First-principles data

Calculations on C15 Co2Hf with optB88-vdW yield a D(E) averaged from about 0.4 eV below to about 0.4 eV above EF of 1.362 states/eV per atom, a spin polarisation of the electronic states near the Fermi level of -9.59 % and a largest local magnetic moment (spin contribution) of 0.201 Bohr magnetons. With GGA-PBEsol, we obtain for PbSnSSe (P3m1, No. 156) (superlattice period 3 + 3) a D(E) averaged from about 0.4 eV below to about 0.4 eV above EF of 0.115 states/eV per atom.